DFT results

compound & symmetry & theory & me* [m_0] \\
\hline
C16H18Cl2N2Pd & P-1 & r2SCAN+rVV10 & 12.00 \\
Sr3Fe2MoO9 & C2/m & r2SCAN+U & 1.80 \\
Ag4ZrSe4 & I-42m & r2SCAN+rVV10 & 0.35 \\
V3TeI4Cl3 & Cm & r2SCAN+U+rVV10 & 4.10 \\
Ag2ZnBr4 & I-42m & r2SCAN+rVV10 & 0.30 \\
AlEuBa2O5 & P21 & r²SCAN & 8.40 \\
MnMg2CaH8 & P-3m1 & r²SCAN & 3.40 \\
Tc2La5O12 & C2/m & r²SCAN & 15.00 \\
AlZnF5 & Immm & r²SCAN & 0.58 \\
ScSr2AsO6 & Fm-3m & r²SCAN & 0.56 \\
KLuC2O6 & C2/c & r²SCAN & 1.30 \\
YSm2Li3Te6 & C2/m & r2SCAN+rVV10 & 0.39 \\
MnZnCa2O5 & Cmc21 & r2SCAN+U & 1.20 \\
ordered Ba0.8Ca0.2ZrO3 & P4/m & r²SCAN & 0.57 \\
K3LiPu2O9 & P-3m1 & r²SCAN & 4.00 \\
PdCu2Rb2Br6 & C2/m & r2SCAN+rVV10 & 2.30 \\